Calculated properties

Formula, Space group, Functional, Remark, net magnetic moment μ [μ_B/atom]
RhLiGeO4, "Imma, no. 74", r²SCAN, -, 0.00
RhTaGe, "F-43m, no. 216", r²SCAN, -, 0.00
Re5W3Ta8S2, "P4mm, no. 99", r²SCAN, -, 0.00
GaPd2LiO6, "P-31m, no. 162", r²SCAN, -, 0.00
barium nitride hydride, "R-3m, no. 166", GGA-PBE, -, 0.00
NbThN2, "R-3m, no. 166", r²SCAN, -, 0.00
TlBa2Cs, "Fm-3m, no. 225", r²SCAN, -, 0.00
GaInRb2F6, "Fm-3m, no. 225", r²SCAN, -, 0.00
TlPbP2Se6, Pc, r²SCAN, -, 0.00
FeMnSi, "Pnma, no. 62", r²SCAN, the magnetic order is undecided, 1.68
potassium hexafluoroarsenate, "F-43m, no. 216", PBE0, -, 0.00
zirconium trichloride, "P63/m, no. 176", r²SCAN+D4, -, 0.00